Computed values

## Na2YBiO4 (No. 10)
rev-vdW-DF2 results
remark: without LO-TO splitting
top zone-centre optical mode: 466 cm-1

## Hf2Ta2CN3 (P3m1)
SG4 results
calculated E_g: 0.00 eV

## Ta4GaSi (No. 97), on the lattice of Zr4GaSi
DFT-PBEsol results
phonon contribution to the basal-plane electrical resistivity at room temperature: 173.0 uOhm cm
phonon-limited electrical resistivity ρ_c at room temperature: 54.95 uOhm cm
electron-phonon interaction constant lambda: 0.751
mean free path of electrons at room temperature: 1.897 nm

## Ag2ZnSiSe3S (No. 1)
DFT-PBEsol results
remark: doubtful
mean high-frequency relative permittivity: 8.226
static refractive index n(0) averaged over directions: 2.868

## SrMgZn2Si2 (No. 164)
BEEF-vdW results
heat of formation: -0.23 eV/atom

## SrBi2TiO6 (No. 146), at 4 GPa
DFT-r2SCAN results
total (electronic + ionic) dielectric constant: 33.5

## YMn2Ga2C (P4/mmm), -3% uniaxial strain along [100], other dimensions held
MACE-MPA-0 (machine-learned potential) results
minimum optical phonon frequency ω_min at the Γ point (imaginary modes negative): -40.96 cm-1

## Mg5SSeTe3 (No. 160)
MACE-MPA-0 (machine-learned potential) results
Hill shear modulus: 14.54 GPa
isotropic Young's modulus in the Voigt–Reuss–Hill (VRH) scheme: 39.26 GPa
C11: 67.96 GPa
C12: 33.75 GPa
C13: 28.74 GPa
C33: 73.30 GPa

## ε-Cu3Sn (No. 59)
DFT-r2SCAN results
heat of formation: 0.03 eV/atom
measured: formation enthalpy -32.8 kJ/mol (orthorhombic Cu3Ti type)

## LiTiPdTl (F-43m)
DFT-PBEsol results
electron effective mass m*: 1.77 m_0

## chalcopyrite Ga0.5Al0.5N, -2.25% biaxial strain in the (001) plane, other dimensions held
PET-OMat-S (machine-learned potential) results
strain energy: 15.12 meV per atom
mean in-plane normal stress in the tension-positive convention: -10.09 GPa

## Ga3Al4P7 (R3m)
PET-MAD-S 1.6+D3(BJ) (machine-learned potential) results
average lattice thermal conductivity at room temperature: 46.62 W m⁻¹ K⁻¹
in-plane (⊥ c) lattice thermal conductivity at room temperature: 55.08 W m⁻¹ K⁻¹
κ_L,c(300 K): 29.70 W m⁻¹ K⁻¹
κ_l,avg (300 K, no isotope scattering): 47.71 W m⁻¹ K⁻¹

## BaS3 (No. 12)
DFT-HSE06 results
heat of formation: -0.93 eV/atom

## ordered InP0.5Sb0.5 (No. 12)
BEEF-vdW results
S-wave velocity of the polycrystalline material: 1.723 km s⁻¹
Debye temperature from elastic wave velocities: 195.2 K

## NaGaPbO4 (No. 82)
DFT (LDA) results
remark: doubtful: it relaxed to a cell whose proportions differ from the given one's by over 8%
K_0: 36 GPa

## La2GaCoO6 (No. 148)
DFT-PBEsol results
heat of formation: -2.54 eV/atom